DFT results

When MnFeAl2 in P4/mmm (+2% biaxial strain in the (100) plane, other dimensions held) is calculated with r²SCAN, the density of states within about 0.2 eV of the Fermi energy is 0.771 states/eV per atom, the average Fermi velocity is 3.450 10⁵ m/s, the spin polarisation of the electronic states near the Fermi level is -52.09 %, the maximum atom-resolved spin moment is 3.305 Bohr magnetons, the strain energy per atom is 22.68 meV atom⁻¹ and the half-trace of the in-plane stress tensor (compression negative) is -2.639 GPa.